Simulation summary

DFT (r2SCAN) gives an O atom (bonded to 2 Ga and 1 Zn; to 3 Ga and 1 Zn without the defect; 2.61 Å from the defect) at an O vacancy holding one H (charge +1; as H on metal; the missing O was bonded to 2 Ga and 1 Zn; nearest metals Ga at 1.7 Å, Zn at 2.0 Å, Ga at 2.5 Å, Zn at 2.9 Å and Ga at 3.1 Å) in gallium zinc oxide (amorphous, 2 Ga per 1 Zn) (remark: not checked against measurements; a learned potential made the glass; includes a lasting rearrangement of the glass; without the cell's charged background, about 0.2 eV higher per unit of positive charge; with the core hole its sign may differ) an initial-state O 1s binding-energy shift (relative to its element's mean in the defect-free film) of -0.19 eV and an initial-state O 1s binding-energy shift (relative to the same atom without the defect) of -0.61 eV. DFT (r2SCAN) gives an O atom (bonded to 3 In and 1 Zn; 2.71 Å from the defect) at an O vacancy with one H 3.7 Å away (charge -1; as H on metal; the missing O was bonded to 3 In; the metals nearest to the vacant site are In at 1.9 Å, In at 2.0 Å, In at 2.4 Å, In at 2.7 Å and Zn at 4.0 Å) in indium zinc oxide (amorphous, 5 In per 1 Zn) (remark: not checked against measurements; a learned potential made the glass; the structure isn't a minimum in HSE06; it may ionize in a larger cell; metals trap two of the electrons, and in HSE06 such forms are almost never as stable as charge +1; without the cell's charged background, about 0.2 eV higher per unit of positive charge; with the core hole its sign may differ) an initial-state O 1s binding-energy shift (relative to its element's mean in the defect-free film) of -0.03 eV and an initial-state O 1s binding-energy shift (relative to the same atom without the defect) of 0.04 eV.